Computed values

[PBE0-D3(BJ)/SMD//B3LYP-D4 with no outer waters] the aqueous equilibrium [Sn(H2O)5]²⁺ + H3SiO4⁻ ⇌ [Sn(H3SiO4)(H2O)4]⁺ + H2O, ligand, in any protonation state: silicate (remark: the same calculation in ωB97M-V/SMD missed its lab check; the method's mean absolute error on like measurements is 8.8 log units): binding constant expressed as log10 K at 25 °C = 16.2